First-principles data

ZnN2H4Te in No. 4 | HSE06 | theoretical E_g^dir: 3.37 eV